{"compound": "cubic KAt", "space_group": "F-43m", "method": "HSE06", "computed direct band gap [eV]": 4.151, "ΔE relative to the B1 phase [meV per atom]": 96.07}
{"compound": "rhombohedral Sc3In3TiSe8 (scandium indium titanium selenide)", "space_group": "R-3m", "method": "MACE-MPA-0 (machine-learned potential)", "G_H [GPa]": 21.89, "Young's modulus E in the Hill approximation [GPa]": 53.06, "elastic stiffness constant C11 [GPa]": 70.02, "elastic stiffness constant C12 [GPa]": 12.42, "elastic stiffness constant C13 [GPa]": 14.00, "elastic stiffness constant C33 [GPa]": 56.16}
{"compound": "fluorite-type PtAl2", "space_group": "Fm-3m", "system": "+2% uniaxial strain along [111]", "method": "WC", "N(E) within ~0.2 eV of E_F [states/eV per atom]": 0.394, "Fermi velocity averaged over the Fermi surface [10⁵ m/s]": 9.899}
{"compound": "tetragonal Mn3Ge (manganese germanide)", "space_group": "I4/mmm", "method": "vdW-DF-cx", "remark": "doubtful: it includes the strain energy of another functional's geometry", "formation energy [eV atom⁻¹]": -0.15}